DFT results

the Mg_n cluster (n = 3) on silylated α-cristobalite SiO2(101) (OSiMe3 coverage 2.4 nm⁻², OH coverage 2.4 nm⁻²) (most stable configuration found, no reaction with the surface) was studied in rev-vdW-DF2 (remark: the same calculation in r2SCAN+rVV10 missed its lab check; an atom lies within the surface; may include a change of the surface itself; includes the cost of raising sunken adatoms to the surface), where its energy gain per atom on clustering of isolated adatoms (positive if clustering is favourable) equals 0.12 eV and its dissociation energy for loss of one atom as an isolated adatom equals 0.32 eV.